Relaxed structures from a DFT study of these cases:
- bulk tetragonal (P4mm) PbTiO3; stress-free
- bulk cubic perovskite SrRuO3; stress-free
- bulk fcc Pd; stress-free
- a shorted capacitor of tetragonal (P4mm) PbTiO3 (001) on SrO-ended SrRuO3(001) and under Pd(001); 17 cation planes thick, ending in TiO2, cubic perovskite SrRuO3 and fcc Pd strained to fit the film, abrupt single-domain model

They can include metastable forms, forms that only their symmetry keeps from distorting, and reference structures, such as a clean host or a free molecule. Many lattices were held, and may come from another functional. Learned potentials proposed many of the starting structures, and made any amorphous part.

A periodic stack of film and electrode (36 O, 8 Pb, 10 Pd, 3 Ru, 4 Sr and 9 Ti atoms), relaxed in r2SCAN+rVV10 with its third lattice vector free:
70
Lattice="3.8785 0 0 0 3.8785 0 0 1.9393 58.4557" pbc="T T T"
Pb 0 3.879 0.051
O 0 1.939 1.856
O 1.939 3.879 1.856
Ti 1.939 1.939 2.014
O 1.939 1.939 3.88
Pb 0 3.879 4.056
O 0 1.939 5.86
O 1.939 3.879 5.859
Ti 1.939 1.939 6.017
O 1.939 1.939 7.883
Pb 0 3.879 8.059
O 0 1.939 9.861
O 1.939 3.879 9.861
Ti 1.939 1.939 10.018
O 1.939 1.939 11.885
Pb 0 3.879 12.061
O 0 1.939 13.863
O 1.939 3.879 13.863
Ti 1.939 1.939 14.02
O 1.939 1.939 15.886
Pb 0 3.879 16.063
O 0 1.939 17.865
O 1.939 3.879 17.864
Ti 1.939 1.939 18.022
O 1.939 1.939 19.888
Pb 0 3.879 20.065
O 0 1.939 21.864
O 1.939 3.879 21.865
Ti 1.939 1.939 22.022
O 1.939 1.939 23.89
Pb 0 3.879 24.069
O 0 1.939 25.859
O 1.939 3.879 25.858
Ti 1.939 1.939 26.012
O 1.939 1.939 27.892
Pb 0 3.879 28.075
O 0 1.939 29.795
O 1.939 3.879 29.793
Ti 1.939 1.939 29.954
Pd 0 1.939 32.008
Pd 1.939 3.879 32.005
Pd 1.939 1.939 34.008
Pd 0 3.879 34.014
Pd 0 1.939 35.983
Pd 1.939 3.879 35.965
Pd 1.939 1.939 37.938
Pd 0 3.879 37.933
Pd 0 1.939 39.742
Pd 1.939 3.879 40.114
O 1.939 3.879 42.32
Sr 0 1.939 42.584
Ru 1.939 3.879 44.339
O 1.939 1.939 44.371
O 0 3.879 44.372
Sr 0 1.939 46.405
O 1.939 3.879 46.374
O 1.939 1.939 48.37
O 0 3.879 48.371
Ru 1.939 3.879 48.386
Sr 0 1.939 50.425
O 1.939 3.879 50.371
O 1.939 1.939 52.365
O 0 3.879 52.365
Ru 1.939 3.879 52.438
O 1.939 3.879 54.372
Sr 0 1.939 54.534
O 1.939 1.939 56.297
O 0 3.879 56.297
Ti 1.939 3.879 56.468
O 1.939 3.879 58.331

A periodic stack of film and electrode (36 O, 8 Pb, 10 Pd, 3 Ru, 4 Sr and 9 Ti atoms), relaxed in r2SCAN+rVV10 with its third lattice vector free:
70
Lattice="3.8785 0 0 0 3.8785 0 0 1.9393 59.1395" pbc="T T T"
Pb 0 3.879 0.019
O 0 1.939 1.727
O 1.939 3.879 1.727
Ti 1.939 1.939 1.987
O 1.939 1.939 3.798
Pb 0 3.879 4.111
O 0 1.939 5.802
O 1.939 3.879 5.802
Ti 1.939 1.939 6.054
O 1.939 1.939 7.867
Pb 0 3.879 8.187
O 0 1.939 9.879
O 1.939 3.879 9.879
Ti 1.939 1.939 10.132
O 1.939 1.939 11.945
Pb 0 3.879 12.263
O 0 1.939 13.955
O 1.939 3.879 13.955
Ti 1.939 1.939 14.209
O 1.939 1.939 16.021
Pb 0 3.879 16.338
O 0 1.939 18.027
O 1.939 3.879 18.027
Ti 1.939 1.939 18.279
O 1.939 1.939 20.092
Pb 0 3.879 20.412
O 0 1.939 22.104
O 1.939 3.879 22.103
Ti 1.939 1.939 22.355
O 1.939 1.939 24.171
Pb 0 3.879 24.487
O 0 1.939 26.18
O 1.939 3.879 26.18
Ti 1.939 1.939 26.422
O 1.939 1.939 28.246
Pb 0 3.879 28.54
O 0 1.939 30.271
O 1.939 3.879 30.27
Ti 1.939 1.939 30.459
O 1.939 1.939 32.261
Sr 0 3.879 32.533
O 0 1.939 34.243
O 1.939 3.879 34.243
Ru 1.939 1.939 34.346
O 1.939 1.939 36.32
Sr 0 3.879 36.399
O 0 1.939 38.33
O 1.939 3.879 38.329
Ru 1.939 1.939 38.358
O 1.939 1.939 40.344
Sr 0 3.879 40.346
O 0 1.939 42.354
Ru 1.939 1.939 42.403
O 1.939 3.879 42.356
Sr 0 3.879 44.156
O 1.939 1.939 44.411
Pd 1.939 1.939 46.635
Pd 0 3.879 47
Pd 0 1.939 48.805
Pd 1.939 3.879 48.808
Pd 1.939 1.939 50.784
Pd 0 3.879 50.765
Pd 0 1.939 52.741
Pd 1.939 3.879 52.732
Pd 1.939 1.939 54.737
Pd 0 3.879 54.738
O 1.939 1.939 56.825
O 0 3.879 56.827
Ti 1.939 3.879 57.074
O 1.939 3.879 58.873
